| Formula | System | Theory | ¹⁴N NQCC [MHz] | Spin density integrated over the atom's Voronoi cell [electrons] |
|---|---|---|---|---|
| β-Si$_{3}$N$_{4}$ | complex formed by a C substitutional on N and a N vacancy defect, charge -1, spin 1/2, on the N site with 3 Si at a mean 1.73 Å and the N site with 3 Si at a mean 1.74 Å, about Cs symmetry, nucleus: N with 3 Si at 1.72 to 1.78 Å, 4.55 Å from the atom with the most spin | r²SCAN on HSE06 geometries | -2.23 | 0.054 |